DFT results

[DFT-r2SCAN] Hf5C3Sn2 (C2/m), Si substituting for C (site 2 of 2), 1 in 9: substitution energy = 2.85 eV
[DFT (LDA)] Ca₂PdNi₃As₄ (No. 115), Au_Pd center, 1 out of 4 (remark: doubtful: it includes the strain energy of another functional's geometry): substitution energy = 0.96 eV
[r²SCAN+rVV10] Cu₂CdGeSe₂Te₂ (No. 5), Si_Ge center, 1 out of 4: substitution energy = -0.23 eV
[DFT-PBEsol] Mg₂Si₂PAs₃ (No. 5), S_P center, 1 out of 4: substitution energy = 0.19 eV
[DFT-PBEsol] BaRhPt₂Ga₄ (No. 166), Pd_Rh center, 1 out of 4: substitution energy = 0.05 eV
[MS-B86bl] Hf₂Zr₂Al₃ (No. 191), Nb_Zr center, 1 out of 12 (remark: doubtful: it includes the strain energy of another functional's geometry): substitution energy = 0.69 eV
[DFT-HSE06] orthorhombic Cu₂GeSe₃, Sb_Se center (next to 3 Cu and 1 Ge), 1 out of 15: substitution energy = 1.76 eV
[DFT-PBEsol] Th₂S₂SeH₂, As_Se center in a sheet, 1 out of 4: substitution energy = 2.53 eV
[PET-MAD-S 1.6 (machine-learned potential)] hR24-WB₃, P_B center, 1 out of 24: substitution energy = 2.86 eV
[DFT-PBEsol] CaTaPd6 (P4/mmm), In substituting for Pd (next to 4 Ca and 8 Pd), 1 in 24: substitution energy = -0.13 eV
[DFT-HSE06] SnGe₂ (No. 8), Sb_Ge center (site 6 of 8), 1 out of 24 (remark: doubtful: it includes the strain energy of another functional's geometry): substitution energy = 0.56 eV
[r²SCAN+D4] Fr₂LuAgBr₆ (No. 139), Cl_Br center, 1 out of 18: substitution energy = -0.36 eV
[r²SCAN+rVV10] V₄AuCuC₂ (No. 187), Pt_Cu center, 1 out of 4: substitution energy = -1.80 eV
[PET-OMat-S (machine-learned potential)] ScNi₄Cd (No. 216), Fe_Ni center, 1 out of 16: substitution energy = 0.48 eV
[PET-MAD-S 1.6 (machine-learned potential)] Ti₅Al₂CN₂ (No. 166), Bi_Ti center (next to 6 N), 1 out of 20: substitution energy = 9.53 eV
[r²SCAN+D3(BJ)] AlB₃P₄ (No. 160), Sb_P center (site 3 of 4), 1 out of 16 (remark: doubtful: it includes the strain energy of another functional's geometry): substitution energy = 2.49 eV
[PET-OMat-S (machine-learned potential)] HfTi5Nb2N8 (I4/mmm), V substituting for Ti (site 1 of 2), 1 in 10: substitution energy = 1.63 eV
[DFT (LDA)] L12 TiRh₃, Sb_Rh center, 1 out of 24 (remark: doubtful: it includes the strain energy of another functional's geometry): substitution energy = -0.72 eV
[DFT-HSE06] SrRuIrSi₂ (No. 119), Mo_Ru center, 1 out of 5: substitution energy = 1.92 eV
[DFT-HSE06] LuAlB₂O₆ (No. 148), Cl_O center, 1 out of 24: substitution energy = 6.97 eV
[DFT-r2SCAN] Ba₂Au₂Al₆Si₃ (No. 107), Cd_Al center (next to 1 Al and 4 Au), 1 out of 12: substitution energy = 0.58 eV
[PET-MAD-S 1.6 (machine-learned potential)] MoP (No. 156), Ca_Mo center, 1 out of 18: substitution energy = 1.06 eV
[DFT-HSE06] θ-TaN, Y_Ta center, 1 out of 18: substitution energy = 2.33 eV
[PET-OMAD-S (machine-learned potential)] Ga₂AlAs₂Sb (No. 156), Si_As center (site 1 of 4), 1 out of 12: substitution energy = 1.15 eV